Simulation summary

When a (10-10)-oriented film of Ca<sub>2</sub>RhZn<sub>3</sub> (roughly 9 angstroms thick, using the ordered phase's crystallographic axes, outermost calcium atoms replaced by strontium) is calculated with HSE06, the density of states within about 0.2 eV of the Fermi level is 0.448 states/eV per atom.
We ran HSE06 on a (110)-oriented Mn<sub>2</sub>FeGa surface in Fm-3m (4.1 Å thick) and found that its calculated band gap is 0.00 eV.
We ran HSE06 on the (100) surface of Pd2Au8Al in C2/m (13.8 Å film) and found that its calculated band gap is 0.00 eV.
When a (001)-oriented MgV<sub>4</sub>S<sub>8</sub> surface in F-43m (9.7 Å thick) is calculated with HISS (remark: doubtful: the cells may be in different spin or electronic states, so their differences needn't come from the stated change), the calculated band gap is 1.52 eV.
We ran HSE06 on HfCu2Ni in Pmn21 (remark: doubtful: it includes the strain energy of another functional's geometry) and found that its energy of mixing from HfNi3 and HfCu3 in the Pmmn structure is -3.584 meV/atom.
When a (010)-oriented BaAgSbSe<sub>3</sub> surface in P2<sub>1</sub>/m (4.2 Å thick) is calculated with HISS+SOC, the calculated band gap is 2.42 eV.
We ran BLYP on a (100)-oriented Fe<sub>4</sub>RhPd<sub>4</sub> surface in I4/mmm (7.9 Å thick) and found that its density of states within about 0.2 eV of the Fermi level is 1.114 states/eV per atom, its spin polarisation near the Fermi level is -59.66 % and its largest spin moment on one atom is 2.991 μB.
We ran PBEsol on ordered Sn<sub>0.375</sub>Ge<sub>0.625</sub>Se<sub>0.375</sub>Te<sub>0.625</sub> in Pm and found that its lattice constant a is 8.604 Å, its lattice constant b is 4.170 Å and its lattice constant c is 12.03 Å.
We ran LDA on tetragonal Hf1 Mg1 Rh4 Zn2 in P4/mmm and found that its density of states within about 0.4 eV of the Fermi level is 0.418 states/eV per atom.
We ran r2SCAN on a (0001) slab of heazlewoodite (Ni<sub>3</sub>S<sub>2</sub>) (7.0 Å thick) and found that its mean distance to the nearest neighbour is 2.202 Å, its distance between the film's outermost nuclei is 6.026 Å and its shortest distance between two atoms is 2.171 Å.
We ran r2SCAN on a neutral Mg vacancy (8-fold site) in Mg3ZrPd4 in P4/mmm (32-atom cell) and found that its density of states within about 0.4 eV of the Fermi level is 0.483 states/eV per atom.
We ran r²SCAN+D3(BJ)-ATM on neutral Va<sub>Si</sub> (site 2 of 3) in Ti<sub>2</sub>VSi<sub>3</sub> in Amm2 (supercell of 36 atoms) and found that its density of states within about 0.4 eV of the Fermi level is 0.650 states/eV per atom.
When neutral v<sub>Y</sub> in Y<sub>2</sub>CoNiB<sub>2</sub>N<sub>2</sub> in P-4m2 (supercell of 32 atoms) is calculated with HSE06, the density of states within about 0.4 eV of the Fermi level is 0.151 states/eV per atom.
When Ru<sub>2</sub>Cu<sub>7</sub>PtAl<sub>4</sub> in Amm2 is calculated with MACE-MPA-0 (machine-learned potential), the bulk modulus is 138 GPa.
When neutral Ti<sub>Zr</sub> (site 1 of 2) in MgZrTiO<sub>5</sub> in Cm (vs. pure elements, 48 atoms/cell) is calculated with PBEsol, the defect formation energy is 0.70 eV.
We ran HSE06 on a (100)-oriented La<sub>2</sub>Rh<sub>2</sub>Au surface in P4/mbm (3.7 Å thick) and found that its work function is 2.67 eV.